MoOCl$_4$ on Cl-precovered Mo(110) (5.3 Cl/nm²), periodic surface cell of 1.12 square nanometres by rev-vdW-DF2 (remark: the layer rearranges into a higher form than its reference, and a lower one may exist; it may split as it lands) → adsorbate net charge from Bader charge analysis -1.96 e, work-function difference between the surface with and without the adsorbate 0.80 eV, highest harmonic vibrational frequency of the adsorbate 475 cm-1
Ti(CH3CH(CH3)O)(CH3C(CH3)O) adsorbed on N/Ti-terminated TiN(100) by rev-vdW-DF2 → adsorbate net charge from Bader charge analysis -0.29 e, ΔΦ$_{ads}$ at an area of 1.07 nm² per adsorbate 0.34 eV, highest harmonic vibrational frequency of the adsorbate 3023 cm-1
SiHI$_2$ adsorbed on (111)-oriented NiSi with Ni/Si termination after predeposition of 2.6 Si atoms/nm², periodic surface cell of 1.16 square nanometres by rev-vdW-DF2 → adsorbate net charge from Bader charge analysis -0.09 e, work-function difference between the surface with and without the adsorbate 0.10 eV, highest harmonic vibrational frequency of the adsorbate 2124 cm-1
O atom adsorbed on Ru(0001) at an O precoverage of 13.8 nm⁻², periodic surface cell of 1.02 square nanometres by rev-vdW-DF2 → adsorbate net charge from Bader charge analysis -0.73 e, work-function difference between the surface with and without the adsorbate -0.03 eV, highest harmonic vibrational frequency of the adsorbate 553 cm-1
NO adsorbed on β-Si3N4(0001) with 6.0 NH2 and 6.0 NH per nm², coverage 0.67 per nm², intact by r2SCAN+rVV10 → Q$_{Bader}$(adsorbate), net -0.11 e, shift in the local vacuum level above the surface upon adsorption 0.15 eV, absolute Hirshfeld spin moment of the adsorbate 0.97 μ_B
NO/Si(100)-(2×1) with OH and H on opposite ends of each dimer and every OH on the same side of the row, undissociated, 0.85 molecules/nm² by r2SCAN+rVV10 (remark: at best metastable, as a reacted form is lower in r2SCAN+rVV10) → Q$_{Bader}$(adsorbate), net -0.01 e, shift in the local vacuum level above the surface upon adsorption 0.05 eV, absolute Hirshfeld spin moment of the adsorbate 0.94 μ_B
RuO$_4$ on hydroxylated α-quartz SiO$_2$(0001) with 9.7 geminal (Q2) silanols per nm², undissociated, 0.70 molecules/nm² by r2SCAN+rVV10 → Q$_{Bader}$(adsorbate), net -0.02 e, shift in the local vacuum level above the surface upon adsorption 0.00 eV
SiH$_2$Cl$_2$ adsorbed on bare TiSi$_2$(001), Strukturbericht type C54, undissociated, 0.64 molecules/nm² by r2SCAN+rVV10 (remark: the thin slab distorts; the surface is metastable, as it has a lower form; at best metastable, as a reacted form is lower in r2SCAN+rVV10) → Q$_{Bader}$(adsorbate), net -0.85 e, ΔΦ$_{ads}$ 0.74 eV
Al(C$_2$H$_5$)_ad on the Al$_3$Sc(111) facet terminated by both Al and Sc in the presence of 13.8 preadsorbed aluminum atoms per nm², periodic surface cell of 1.16 square nanometres by rev-vdW-DF2 → adsorbate net charge from Bader charge analysis 0.57 e, work-function difference between the surface with and without the adsorbate -0.10 eV, highest harmonic vibrational frequency of the adsorbate 2988 cm-1
CH$_4$ adsorbed on hydroxylated m-HfO$_2$(001), 7.6 bridging OH nm⁻², undissociated, 0.95 molecules/nm² by r2SCAN+rVV10 → Q$_{Bader}$(adsorbate), net 0.00 e, shift in the local vacuum level above the surface upon adsorption -0.08 eV
CH$_2$NC/Co(0001) by rev-vdW-DF2 → adsorbate net charge from Bader charge analysis -0.52 e, ΔΦ$_{ads}$ at an area of 0.85 nm² per adsorbate -0.88 eV, highest harmonic vibrational frequency of the adsorbate 3137 cm-1
GeH$_4$/α-Al$_2$O$_3$(0001) (clean surface), undissociated, 0.73 molecules/nm² by r2SCAN+rVV10 → Q$_{Bader}$(adsorbate), net 0.01 e, shift in the local vacuum level above the surface upon adsorption -0.33 eV
adsorbed AlO on Al-terminated RuAl(100) by rev-vdW-DF2 → adsorbate net charge from Bader charge analysis -1.19 e, ΔΦ$_{ads}$ at an area of 1.07 nm² per adsorbate 0.44 eV, highest harmonic vibrational frequency of the adsorbate 569 cm-1
Zr(NMe2)4 adsorbed on Si0.5Ge0.5(100), with OH on each dimer's Si and H on its Ge, on alternate sides of the row, undissociated, 0.82 molecules/nm² by r2SCAN+rVV10 (remark: one random arrangement of the alloy; at best metastable, as a reacted form is lower in r2SCAN+rVV10) → Q$_{Bader}$(adsorbate), net -0.02 e, shift in the local vacuum level above the surface upon adsorption -0.57 eV
adsorbed CH$_2$CH on Al-terminated Al$_3$Ti(110) by rev-vdW-DF2 → adsorbate net charge from Bader charge analysis -1.91 e, ΔΦ$_{ads}$ at an area of 1.4 nm² per adsorbate -0.21 eV, highest harmonic vibrational frequency of the adsorbate 2930 cm-1
AlH3(N(CH3)3) adsorbed on Al/Ni-terminated NiAl(110) precovered with 22.4 Ni per nm², periodic surface cell of 0.94 square nanometres by rev-vdW-DF2 (remark: a bond is so stretched that an adsorbate may be little more than its pieces; an adsorbed state may be short-lived; it may split as it lands) → adsorbate net charge from Bader charge analysis 0.78 e, work-function difference between the surface with and without the adsorbate -2.04 eV, highest harmonic vibrational frequency of the adsorbate 3040 cm-1